At the r²SCAN level, intermetallic FePt12Sn3 in P4/mmm shows a ΔHf of -0.36 eV/atom.